First-principles data

Compound	Symmetry	Case	Method	Result
Al2Ru3Ta (110) surface	P4/mmm, No. 123	4.3 Å slab	HSE06	work function 4.64 eV
GeSi3	Pmm2, No. 25	arsenic-for-germanium substitution, substituted fraction x = 1/8	r2SCAN+rVV10	calculated widest gap near the Fermi level 0.286 eV; calculated gap between filled and empty levels 0.000 eV
Y6GeP2Se3	P-1, No. 2	neutral phosphorus-site vacancy, 36-atom simulation cell	r²SCAN	density of states within about 0.4 eV of the Fermi level 0.311 states/eV per atom
Pt5Rh	-	slab model of the (100) surface, approximately 10 Å thick	PBEsol	density of states within about 0.2 eV of the Fermi level 1.810 states/eV per atom
IrNiCuAl	-	(110) film, about 8 Å thick	HSE06	calculated band gap 0.00 eV
Pt4RhCuTi6	I4/mmm, No. 139	-	PBEsol	bulk modulus 202 GPa
Y6PdNi	Pmc21	Sc substituting for Y (site 2 of 4), 1 in 24	HSE06	substitution energy 0.14 eV
ZnCuTi4	-	slab model of the (110) surface, approximately 10 Å thick	r²SCAN	density of states within about 0.2 eV of the Fermi level 1.160 states/eV per atom